When HfW (Pm-3m) is calculated with DFT (PBEsol), the cell length a is 3.294 Å, the density is 16.83 g cm⁻³, the average nearest-neighbor distance ⟨d$_{NN}$⟩ is 2.853 Å, the smallest first-neighbour distance of hafnium is 2.853 Å and the maximum distance from Hf to its first-shell neighbors is 2.853 Å.